[transition-state theory on r2SCAN+rVV10] a-Si:H with C_H = 10 at.% (simulation cell: H12Si108), reaction Si-H + HCl → Si-Cl + H2 of one molecule with one Si-H bond, for a typical Si–H bond of 1.5 Å, d(Si–H) = 1.50 Å and d(Si–Si) = 2.38, 2.39, 2.41 Å at the attacked Si, departing H coordinated to 1 Si (remark: not checked against measurements; a learned potential made the glass; some cells of the glass have a lower form; no tunnelling or back reaction): log10 of the reaction rate per bond in s⁻¹ at 400 °C, in equilibrium with the gas at 1 bar = -3.8, log10 of the reaction rate per bond in s⁻¹ at 900 °C, in equilibrium with the gas at 1 bar = 0.4